Computed values

Formula  System  Theory  Result
wurtzite GaN co-doped with Be on 4.17% of cation sites and O on 4.17% of anion sites  no applied stress, one SQS realization with cell contents Ga₄₆Be₂N₄₆O₂  r²SCAN+rVV10  effective coordination number of Ga 4.0; average first-shell bond length of Ga 1.940 Å; effective coordination number of Be 3.1; average first-shell bond length of Be 1.744 Å; effective coordination number of N 4.0; average first-shell bond length of N 1.929 Å
wurtzite GaN co-doped with Zn (16.7% of cation sites) and Zr (16.7% of cation sites)  no applied stress, one SQS realization with cell contents Ga₃₂Zn₈Zr₈N₄₈  r²SCAN+rVV10  effective coordination number of Ga 3.9; average first-shell bond length of Ga 1.952 Å; effective coordination number of Zn 3.9; average first-shell bond length of Zn 2.034 Å; effective coordination number of Zr 4.0; average first-shell bond length of Zr 2.065 Å
wurtzite GaN containing 20.8 at.% scandium relative to total cations  no applied stress, one SQS realization with cell contents Ga₃₈Sc₁₀N₄₈  r²SCAN+rVV10  effective coordination number of Ga 4.0; average first-shell bond length of Ga 1.953 Å; effective coordination number of Sc 4.0; average first-shell bond length of Sc 2.073 Å; effective coordination number of N 3.9; average first-shell bond length of N 1.972 Å
wurtzite GaN containing 2.08 at.% boron relative to total cations  no applied stress, one SQS realization with cell contents Ga₄₇BN₄₈  r²SCAN+rVV10  effective coordination number of Ga 4.0; average first-shell bond length of Ga 1.942 Å; effective coordination number of B 4.0; average first-shell bond length of B 1.661 Å; effective coordination number of N 3.9; average first-shell bond length of N 1.930 Å
Sc-substituted GaN in the layered hexagonal phase, kept flat, with Sc at 8.33% cation-site occupancy  lattice-matched in plane to wurtzite (0001), biaxially strained by +3%, one SQS supercell (Ga₄₄Sc₄N₄₈)  r²SCAN+rVV10  effective coordination number of Ga 3.4; average first-shell bond length of Ga 1.917 Å; effective coordination number of Sc 4.4; average first-shell bond length of Sc 2.087 Å; effective coordination number of N 3.4; average first-shell bond length of N 1.927 Å
Lu-substituted GaN in the layered hexagonal phase, kept flat, with Lu at 16.7% cation-site occupancy  lattice-matched in plane to wurtzite (0001), biaxially strained by 0%, one SQS supercell (Ga₄₀Lu₈N₄₈)  r²SCAN+rVV10  effective coordination number of Ga 3.1; average first-shell bond length of Ga 1.859 Å; effective coordination number of Lu 4.2; average first-shell bond length of Lu 2.133 Å; effective coordination number of N 2.9; average first-shell bond length of N 1.878 Å
wurtzite GaN containing 16.7 at.% yttrium relative to total cations  no applied stress, one SQS realization with cell contents Ga₄₀Y₈N₄₈  r²SCAN+rVV10  effective coordination number of Ga 4.0; average first-shell bond length of Ga 1.959 Å; effective coordination number of Y 4.0; average first-shell bond length of Y 2.214 Å; effective coordination number of N 3.8; average first-shell bond length of N 1.978 Å
wurtzite Ga₀.₇₅Sc₀.₂₅N containing 16.7 at.% boron relative to total cations  no applied stress, one SQS realization with cell contents Ga₂₈Sc₁₂B₈N₄₈  r²SCAN+rVV10  effective coordination number of Ga 3.9; average first-shell bond length of Ga 1.948 Å; effective coordination number of B 3.7; average first-shell bond length of B 1.611 Å; effective coordination number of Sc 4.0; average first-shell bond length of Sc 2.070 Å